Computed values

compound & space group & case & functional & result \\
\hline
Ba3SrZr2S4Te4 & Amm2 & - & DFT (PBEsol) & ΔH_mix relative to Ba2ZrS2Te2 (I4/mmm) and Sr2ZrS2Te2 (I4/mmm) 2.145 meV per atom \\
NbMnFeAl & F-43m & - & DFT (PBEsol) & a-axis length 5.886 Å \\
Ba2NiF6 & - & (0001) film, about 9 Å thick (on the ordered crystal's own axes), with Pb for the outermost Ba & rVV10 & E_vac − E_VBM 5.67 eV \\
RbAlPH & P63mc & (11-20) face, 9.9 Å film & hybrid DFT (HSE06) & conduction band minimum below the vacuum level 1.46 eV \\